Ge2RhVTe6 (space group R3); PBE+D3(BJ); formation energy -0.2 eV per atom
arsenic telluride, neutral missing tellurium atom (site 2 of 2) in a sheet, 30-atom cell; HSE06@PBE; ionization potential 5.3 eV
cesium hexafluorobromate (11-20) (space group R-3), 8.0 Å film; PBE+D3 (remark: doubtful: it includes the strain energy of another functional's geometry); surface energy 0.2 J/m²
CsI (space group Fm-3m), (001) surface, 7.6 Å film; LDA; ionization potential 5.4 eV [observed: CsI (Pm-3m): ionisation energy = 6.4 eV (photoemission threshold)]